First-principles data

Within r2SCAN, monoclinic ZrO<sub>2</sub>, space group P21/c, with La on 6.25% and Mo on 3.12% of cation sites (stress-free, Zr<sub>29</sub>La<sub>2</sub>MoO<sub>64</sub> SQS supercell, one configuration) (remark: not checked against measurements) is found to have an energy referenced to the polar Pca21 structure of -28.4 meV per formula unit. antipolar orthorhombic (Pbca) Hf0.5Zr0.5O2 with Mg on 3.12% of the cation sites, compensating vacancies on 1.56% of the O sites and uncompensated vacancies on 1.56% of the O sites (stress-free, one quasi-random Zr16Hf15MgO62 cell) was studied in HSE06 on r²SCAN+rVV10 geometries (remark: not checked against measurements), where its energy referenced to the polar Pca21 structure equals -6.4 meV per formula unit. Within PBEsol, antipolar orthorhombic (Pbca) Hf0.5Zr0.5O2 with Ta on 12.5% of the cation sites and N on 6.25% of the anion sites (stress-free, one quasi-random Hf14Zr14Ta4O60N4 cell) (remark: not checked against measurements) is found to have an energy referenced to the polar Pca21 structure of -7.4 meV per formula unit. Within PBEsol, non-polar orthorhombic (Pbcn) HfO2 with N on 1.56% of the anion sites and H on 1.56% of the anion sites (fully relaxed Hf<sub>32</sub>O<sub>62</sub>NH supercell) (remark: not checked against measurements) is found to have an energy referenced to the polar Pca21 structure of 76.4 meV per formula unit. Within r2SCAN, Hf<sub>0.5</sub>Zr<sub>0.5</sub>O<sub>2</sub> + 18.8 at.% Tb (cation basis), orthorhombic Pbca, antipolar, with 4.69% of O sites empty to balance the dopant charge (stress-free, Hf<sub>13</sub>Zr<sub>13</sub>Tb<sub>6</sub>O<sub>61</sub> SQS supercell, one configuration) (remark: not checked against measurements; the polar phase is strongly distorted; a more distorted form of the stress-free polar phase is lower; the antipolar phase is strongly distorted; a more distorted form of the stress-free antipolar phase is lower) is found to have an energy referenced to the polar Pca21 structure of -14.9 meV per formula unit. Within r²SCAN+rVV10, antipolar orthorhombic (Pbca) Hf0.5Zr0.5O2 with Se on 1.56% of the anion sites (stress-free, Hf<sub>16</sub>Zr<sub>16</sub>O<sub>63</sub>Se SQS supercell, one configuration) (remark: not checked against measurements) is found to have an energy referenced to the polar Pca21 structure of -17.6 meV per formula unit. Within r²SCAN+rVV10, t-phase HfO<sub>2</sub> (space group P42/nmc) with 6.25 cation% Si and 6.25 cation% Sn (stress-free, Hf<sub>28</sub>Si<sub>2</sub>Sn<sub>2</sub>O<sub>64</sub> SQS supercell, one configuration) (remark: this method missed its lab check; the polar phase is strongly distorted; the tetragonal cell is distorted, and is tetragonal only on average) is found to have an energy referenced to the polar Pca21 structure of -34.7 meV per formula unit. Within r2SCAN, lanthanum-doped tetragonal Hf<sub>0.5</sub>Zr<sub>0.5</sub>O<sub>2</sub> (P42/nmc), 6.25% of cation sites, with O vacancies on 1.56% (compensating) plus 1.56% (uncompensated) of O sites (stress-free, Hf<sub>15</sub>Zr<sub>15</sub>La<sub>2</sub>O<sub>62</sub> SQS supercell, one configuration) (remark: the same calculation in r2SCAN+rVV10 missed its lab check; the tetragonal cell is distorted, and is tetragonal only on average) is found to have an energy referenced to the polar Pca21 structure of 14.1 meV per formula unit. Within r²SCAN+rVV10, ZrO<sub>2</sub>:Nb,N (antipolar Pbca, Nb = 6.25% of cations, N = 3.12% of anions) (stress-free, Zr<sub>30</sub>Nb<sub>2</sub>O<sub>62</sub>N<sub>2</sub> SQS supercell, one configuration) (remark: not checked against measurements) is found to have an energy referenced to the polar Pca21 structure of -10.1 meV per formula unit.